Q: What does transition-state theory on rev-vdW-DF2//r2SCAN+rVV10 (no better than guessing on published processes) give for the initial uptake of bis(ethylcyclopentadienyl)ruthenium after the inhibitor 1-octanethiol (100 Pa; a full layer wherever it stays) on bare Cu(111) versus methylated amorphous SiO2 (a model of SiOCH), with 2.8 Si-CH3 and 1.4 OH per nm² (precursor at 10 Pa) (remark: this method missed its lab check on sticking probabilities; first steps on ideal surfaces, not a film's selectivity; one patch of a glass that a learned potential made; the limits are for a further step that takes 1 s or no time; the slab may have a lower form; this approach missed its lab check on selectivity; uptake on Cu(111) is rough; uptake on SiOCH may be too high)?
A: The lower bound on log10 of the ratio of uptake rates, Cu(111) to SiOCH, at 150 °C is -93.7, the lower bound on log10 of the ratio of uptake rates, Cu(111) to SiOCH, at 250 °C is -74.3, the log10(uptake rate on Cu(111) / uptake rate on SiOCH) at 150 °C, upper limit is -82.8 and the log10(uptake rate on Cu(111) / uptake rate on SiOCH) at 250 °C, upper limit is -67.9.